Calculated properties

With r²SCAN, we obtain for N on the O site (N_{O}) in MgO (neutral, 1 unpaired electron) an off-centre shift of nitrogen relative to the lattice site of 0.00 angstrom.
Calculations on N on the P site (N_{P}) in cubic AlP (neutral) with r²SCAN yield an off-centre shift of nitrogen relative to the lattice site of 0.00 angstrom.